DFT results

## orthorhombic Sc<sub>4</sub>InAl<sub>3</sub> (space group Pmma, #51)
r2SCAN results
V/N: 20.0 Å³/atom

## tetragonal NiInTeO<sub>6</sub> (space group P4<sub>2</sub>nm, #102)
r2SCAN+U results
V/N: 11.4 Å³/atom

## triclinic C<sub>11</sub>H<sub>16</sub>N<sub>2</sub>O<sub>5</sub>S (space group P-1, #2)
r2SCAN+rVV10 results
V/N: 9.0 Å³/atom

## triclinic Mg<sub>2</sub>FeTeO<sub>6</sub> (space group P1, #1)
r2SCAN+U results
V/N: 10.8 Å³/atom